Within r²SCAN, an H at an O vacancy site in amorphous Ga Zn oxide with Ga and Zn in the atomic ratio 5:1 (charge 0, with H bonded to Ga at 1.65 Å, Ga at 1.95 Å, and 2.55 Å from the nearest O) (remark: a learned potential made the glass) is found to have a Bader charge of H of -0.43 e.